compound  symmetry  method  result  lab value
cubic Rb₂NaMoF₆  Fm3̄m, #225  r2SCAN+U  density 4.19 g/cm³; energy above competing phases -55 meV/atom  density = 4.13 g/cm³ (elpasolite, powder)
tetragonal Mg₂AuIn₂  I4/mmm, #139  GGA-PBE  volume 22.4 Å³ per atom  -
2H-WTe₂  P6₃/mmc, #194  r2SCAN+rVV10  energy of formation -0.07 eV per atom  WTe2 (Pmn21): formation enthalpy = -38 kJ/mol (single crystal, 298.15 K, fluorine combustion calorimetry)
Be5Ge3Si2N10  Pm  GGA-PBE  calculated least direct gap 3.82 eV  -
tetragonal SmTlPb₂  P4/mmm, #123  GGA-PBEsol  energy of formation -0.40 eV per atom  -
rhombohedral La₂Co₁₅Al₂  R3̄m, #166  r2SCAN meta-GGA  density 7.93 g/cm³; energy above competing phases 74 meV/atom; cohesive energy 4.58 eV/atom; states at Fermi level 0.66 per eV per atom  -
tetragonal Li₂ZnTiO₄  P4/nmm, #129  HSE06 hybrid DFT  calculated least direct gap 3.96 eV  -
rhombohedral Mg₂AlCr₃O₈  R3̄m, #166  r2SCAN+U  volume 10.2 Å³ per atom  -